transition-state theory on rev-vdW-DF2//r2SCAN+rVV10 gives the reaction O-Sn(tBu)(NMe2)2* + NH3 → O-Sn(tBu)(NH2)(NMe2)* + HNMe2 (co-reactant's ligand exchange; following O-H* + Sn(tBu)(NMe2)3 → O-Sn(tBu)(NMe2)2* + HNMe2; the grafted Sn is bonded to one O of the surface) on α-cristobalite SiO$_2$(101) with a single-silanol density of 4.9 nm⁻² (A$_{cell}$ = 1.63 nm²) (remark: r2SCAN+rVV10 missed its lab check on barriers; a lower path may exist) a log10(k/s⁻¹) from the adsorbed state at 300 °C of 5.0 and a log10(k/s⁻¹) from the adsorbed state at 400 °C of 6.0.